[DFT (PBEsol)] Al4PAs2Sb in Pmm2, neutral Sb vacancy, 32-atom cell (remark: doubtful: the result may have an error that comes from the set-up or the analysis): largest local magnetic moment (spin contribution) = 0.050 μ_B
[DFT (PBE)] orthorhombic Al1 Ga1 Hf1 Sc1 in Imma: mean bond length at the Hf site for 12-fold coordination = 2.991 Å
[DFT (PBE)] Hg1 Pd1, film, in (110) orientation,, ca. 11 Å thick, outermost mercury exchanged for iron (remark: doubtful): density of states N(E) averaged over approximately EF ± 0.2 eV = 0.857 states/eV per atom
[GW (G₀W₀@PBE)] SrPbTi2O6 in Fm-3m: calculated electronic band gap = 3.29 eV; vs experiment: Pb0.5Sr0.5TiO3 (alloy): optical gap = 3.55 eV (film)